r²SCAN run on Mo3Si (No. 223), C_i (remark: not checked against measurements) finished: E_f − E_f,min for C sites, Mo-rich limit bounded by zero native defect formation energy = 1.06 eV, E_f − E_f,min for C sites, Si-rich limit bounded by zero native defect formation energy = 0.61 eV, formation energy relative to the most stable C site, at the midpoint of the chemical potential range = 0.12 eV
transition-state theory on r2SCAN+rVV10 run on AlN(0001), with NH2 on three in four of the top Al atoms and NH3 on the rest, trimethoxy(propyl)silane adsorbed, 1.00 nm² cell, gas at 10 Pa (remark: not checked against measurements; the polar slab has an unscreened field) finished: common logarithm of the fraction of sites occupied by the intact molecule at equilibrium at 250 °C, disregarding reactions = -7.0